According to HSE06, a single absorbed water molecule (intact H₂O or 2 OH) in bulk amorphous Ga-Zn oxide, Ga:Zn = 1:1 (at a site beside a void where it rests at charge 0 as two hydroxyls, with O bonded to Zn at 2.01 Å, Zn at 2.04 Å, Zn at 2.07 Å, and O bonded to Zn at 1.95 Å, Zn at 1.97 Å, Zn at 2.15 Å) (remark: a learned potential made the glass; not checked against measurements, and a related check on crystals missed; one site in one model; includes a lasting rearrangement of the glass) has an energy as two hydroxyls less that as the whole molecule of -0.85 eV. At the ωB97M-V/SMD//B3LYP-D4 with 12 explicit outer waters level, the electrode reaction [MoO$_3$F(H$_2$O)$_2$]⁻ + H⁺ + e⁻ ⇄ [MoOF(OH)$_3$(H$_2$O)]⁻ (aqueous) (remark: the method's mean absolute error on like measurements is 0.19 V) shows a standard reduction potential vs SHE of 0.26 V. At the DD-PBE0 on HSE06 geometries level, Zr on In's site next to interstitial O in bixbyite In2O3 (Ia-3) (charge 0, spin 1/2, on the In site with 6 O at a mean 2.19 Å, about C1 symmetry, nucleus: In with 6 O at 2.12 to 2.27 Å, 2.59 Å from the atom with the most spin) (remark: this charge is never the stable one; the isotropic part lacks core polarization) shows an isotropic ¹¹⁵In hyperfine coupling a of -80.8 MHz and an axial ¹¹⁵In hyperfine coupling b (A∥ = a + 2b) of 2.65 MHz. According to PBEsol on r2SCAN geometries, an Ni atom inserted into amorphous WO$_3$ (ground-state site in each structural model, averaged over models) (remark: not checked against measurements; a learned potential made the glass; charge or spin leaves the guest in some cells; this method may prefer other sites) has a transition level above valence band (+3/+2) of 0.42 eV. According to PBEsol + Kubo-Greenwood, V randomly substituted for Al in nickel monoaluminide (NiAl) (Pm$\bar{3}$m) (defect concentration 6% on the Al sublattice, 2.8 per 100 sites overall, FM starting configuration, frozen lattice, orientationally averaged) has a residual resistivity of one spin channel alone (spin parallel to the starting moments) of 81 μΩ cm and a residual resistivity of one spin channel alone (spin antiparallel to the starting moments) of 72 μΩ cm. At the HSE06 level, chromium replacing titanium (Cr$_\text{Ti}$) in anatase titania (charge 0, spin 1, about C2v symmetry, nucleus: O with 3 Ti at 1.93 to 1.98 Å, 3.8 Å from the atom with the most spin, mean of 4 alike) shows an isotropic ¹⁷O hyperfine coupling a of 0.33 MHz, an axial ¹⁷O hyperfine coupling b (A∥ = a + 2b) of 0.20 MHz, a quadrupole coupling eQVzz/h of ¹⁷O of -1.28 MHz, a field-gradient asymmetry η of 0.58, a net spin on the atom (in its Voronoi cell) of -0.003 electrons and a net p spin on the atom (in its PAW sphere) of -0.002 electrons. At the r2SCAN level, a Zn atom (bonded to 4 O; 3.67 Å from the defect) (the higher in shift of 2 such) at an O vacancy (charge +2; the missing O was bonded to 2 Ga and 1 Zn; nearest metals Ga at 1.9 Å, Zn at 2.2 Å, Zn at 3.3 Å, Zn at 3.5 Å and Zn at 3.5 Å) in non-crystalline Ga-Zn oxide of metal composition Ga:Zn = 1:5 (remark: not checked against measurements; a learned potential made the glass; includes a lasting rearrangement of the glass; without the cell's charged background, about 0.2 eV higher per unit of positive charge; with the core hole its sign may differ) shows an initial-state Zn 1s binding-energy shift (relative to its element's mean in the defect-free film) of 0.10 eV and an initial-state Zn 1s binding-energy shift (relative to the same atom without the defect) of -0.15 eV. At the PBEsol on rescaled r2SCAN geometries level, migration of the sulfur interstitial in titanium monosilicide (TiSi) (Pnma) (remark: not checked against measurements) shows a migration barrier for diffusion along [010] (without zero-point energy) of 1.58 eV and a migration barrier for diffusion along [010] (with zero-point energy from r2SCAN) of 1.57 eV. At the harmonic transition-state theory on r2SCAN+rVV10//rev-vdW-DF2 level, the reaction NH3* → NH2* + H* on Rh(211) precovered with 1.7 (EtCp) per nm² (1.78 nm² cell) (remark: the same calculation in rev-vdW-DF2 missed its lab check on clean surfaces' barriers; any barrier to entering the layer is left out; the slab's lower magnetic state isn't used) shows a log10 of the reaction probability per collision from the gas (300 °C, if the layer doesn't block it) of -0.8. At the B3LYP-D4/C-PCM level, the first saddle point along the Ge–O bond-breaking path for Ge(OH)$_3$-OGe(OH)$_3$ (GeO$_2$ cluster model) + H2O in the aqueous phase (4 further explicit waters, in pure water, associative path; at this point: Ge-O forms) shows a Ge-O distance (bond to the leaving group) of 1.774 Å, a magnitude of the imaginary frequency of 59 cm-1, a Ge-O distance (forming bond) of 2.529 Å and an angle between the forming bond and the bond to the leaving group of 82 degrees. At the LAK on r2SCAN geometries level, Fd-3m diamond doped to a level of 1.4×10²¹/cm³ by replacing 0.781% of its C with As (periodically doped with neutral impurities, r2SCAN cell parameters from before doping, excluding SOC) (remark: the same calculation in HSE06 missed its lab check) shows a Fermi level above the valence band edge of 4.882 eV, an optical effective mass of the electrons of 0.415 m_e and a unscreened plasma energy of 2.15 eV. According to r2SCAN+rVV10, an orthorhombic (Pca2_1) Hf$_{0.5}$Zr$_{0.5}$O$_2$(001) ferroelectric capacitor with O-terminated RuO$_2$(100) electrodes at zero bias (8 cation planes thick, ordered alloy, rutile RuO2 strained to fit the film, abrupt single-domain model, polarization counted from cubic fluorite, with 1/2 O removed and 1/2 N added for each outermost cation at its top interface, polarized away from the top interface, at the interface that the polarization points away from) (remark: not checked against measurements; an electrode reconstructed) has a greatest height of the film's O beyond its outermost cations of 1.36 Å. At the rev-vdW-DF2 level, Rh(CH2CHCH2)(CO)2 adsorbed on Al/Rh-terminated RhAl(110) precovered with 2.0 CH3CH(CH2)CH3 per nm² (1.01 nm² cell) (remark: this method missed its lab check on clean surfaces; the layer rearranges into a higher form than its reference, and a lower one may exist) shows an adsorption energy (negative if bound) of -3.08 eV and a change in adsorption energy from the clean surface (positive if weaker) of -0.12 eV. At the HISS level, N on Si's site next to Sn on Si's site in diamond cubic Si (Fd-3m) (net spin 0 μB at charge +1 and 1 μB at charge 0) (remark: such values missed their lab check) shows an emission width at 0 K (electron capture at charge +1) of 0.06 eV and an emission width at 0 K (hole capture at charge 0) of 0.17 eV. According to harmonic transition-state theory on optB88-vdW//rev-vdW-DF2, the reaction Ru(CH3)Cp(CO)2* + O* → Ru(cyclo[CCHCHCHCH])(CH3)(CO)2* + OH* on Ru(0001) (remark: the same calculation in rev-vdW-DF2 missed its lab check on barriers; a ligand is bound by another atom than usual; an adsorbate's ring lies on the surface, and has nearly left its metal) has a log10 of the backward rate constant in s⁻¹ (300 °C, per site at unit coverages) of -4.8. At the r2SCAN+rVV10 level, the band of the bend of CH bonded to two C and Hf (the 5th highest in wavenumber of 5 such; 5 modes per cell) at the reacting site after the step N-H* + Hf(MeCp)2Me(OMe) → N-Hf(MeCp)2(OMe)* + CH4 on β-Si$_3$N$_4$(0001) surface terminated with 6.0 NH$_2$ and 6.0 NH per nm² (1.5 nm² surface cell) (remark: not checked against measurements; the product may have lower forms) shows an infrared intensity (per cell, field normal to the surface) of 25 km/mol.